First-principles data

According to r2SCAN meta-GGA, Ba2BiAlTe3Se2 (Cmc21) has a density ρ of 5.64 g/cm^3, a decomposition energy ΔEd (compound minus competing phases) of 23 meV per atom and an energy of cohesion of 3.78 eV/atom. According to r2SCAN meta-GGA, potassium barium tantalum oxide (KBa3Ta4O12) (Im-3m, #229) has a spectral width of the transparent region above the lowest plasmon frequency of 2.95 eV, a width of the spectral range with hyperbolic behavior of 0.00 eV, a CIELAB chroma C*ab of 79, a CIELAB L* of 46, an a* of 65 and a CIELAB b* of 45. According to r2SCAN+rVV10, InGe2P (Cm, #8) has a lowest optical phonon frequency ω_opt(Γ) of 57 cm^-1, a frequency of the highest optical mode at the Γ point (LO–TO splitting included) of 378 cm^-1 and a Pekar factor 1/ε∞ − 1/ε_0 of 0.0088. According to r2SCAN meta-GGA, ScNb4C4N (I4/mmm, #139) has a shear modulus of elasticity of 205 GPa and a modulus of elasticity of 496 GPa. According to HSE06 hybrid DFT, CuAlGeSiAs4 (Pc, #7) has a theoretical Eg of 1.00 eV. According to HSE06 hybrid DFT, magnesium gallium aluminum carbide (Mg2GaAl3C4) (P-3m1, #164) has a theoretical Eg of 2.36 eV. According to r2SCAN meta-GGA, Rb4La2BiSbF16 (P1, #1) has a clamped-ion permittivity ε∞ computed with the r2SCAN functional of 2.48. According to DFT (PBEsol), rhombohedral YOF (R-3m) (element: F) has an average nuclear shielding constant of fluorine-19 of 206 ppm and an intersite ¹⁹F chemical shielding spread of 0 ppm. At the r2SCAN+rVV10 level, TlNbO2F2 (Pc) shows an atomic volume of 15.2 Å^3/atom. At the HSE06 hybrid DFT level, neodymium titanium oxide (Nd4Ti3O12) (R-3, #148) (temperature: 300) shows a phonon thermal conductivity along c at room temperature from Boltzmann transport calculations with the HSE06 hybrid functional of 1.79 W/(m·K). According to Boltzmann equation in PET-MAD, on a structure that the potential relaxed and DFT didn't, CsRbHfTaON3 (Pbca, #61) (temperature: 300) has an average lattice thermal conductivity at room temperature from the Boltzmann transport equation with a machine-learned potential of 1.13 W/(m·K), a lattice thermal conductivity along the most conductive direction at room temperature from the Boltzmann transport equation with a machine-learned potential of 1.13 W/(m·K), a smallest principal value of the MLIP-based BTE lattice thermal conductivity tensor at room temperature of 1.11 W/(m·K), a max-to-min anisotropy ratio of the phonon thermal conductivity at room temperature from BTE calculations with a machine-learned force field of 1.02, a mean lattice contribution to the thermal conductivity at room temperature with all elements monoisotopic (Boltzmann equation, machine-learnt potential) of 1.13 W/(m·K) and a mean relative phonon linewidth at room temperature (BTE, machine-learning potential) of 5.14 %. At the r2SCAN+rVV10 level, rubidium scandium sulfide (RbScS2) (P63/mmc, #194) shows a magnetic moment of 0.00 Bohr magnetons per atom. At the DFT (PBEsol) level, yttrium antimonide (YSb) (Cmcm, #63) shows a magnetic moment of 0.00 Bohr magnetons per atom. According to HSE06 hybrid DFT, SrGe2Br6 (Pa-3, #205) has a theoretical Eg of 4.60 eV. According to r2SCANh, Tl3MoNF5 (P1) has a theoretical minimum direct energy gap of 2.62 eV, a density ρ of 7.14 g/cm^3 and a decomposition energy ΔEd (compound minus competing phases) of 19 meV per atom. According to r2SCAN meta-GGA, Y2ZrN3 (P-3m1) (spin-orbit: if heavy) has a lowest principal resistivity ρ_min at room temperature (phonon scattering only) of 17.97 μΩ cm, a resistivity anisotropy ρ_max/ρ_min of 1.81, a phonon contribution to the resistivity at 77 K from Ziman's formula with the r2SCAN functional and any spin-orbit coupling (SOC) correction of 1.31 μΩ cm, a relative increase in electron-phonon resistivity with temperature at room temperature in r²SCAN (spin-orbit correction included, if any) of 0.464 % per K, a τ_Drude (300 K, r2SCAN, SOC-corrected where applicable) of 10.5 fs and an unscreened plasma frequency (r2SCAN, spin-orbit corrected where applicable) of 4.70 eV.